Simulation summary

Fe_6 on clean Si(100)-p(2×2) with buckled dimers, most stable configuration found, no reaction with the surface by HSE06+D3(BJ)//r²SCAN+rVV10 (remark: the same calculation in r2SCAN+rVV10 missed its lab check; an atom lies within the surface; the lowest form lies wholly beneath the top layer; another search's cluster is lower in this method; a larger cell may hold a lower, longer shape; the program warned about an electronic state; its magnetic state differs between methods; the flat form isn't level) => per-atom atomisation energy of the adsorbed cluster into gas-phase atoms, leaving the clean slab 2.82 eV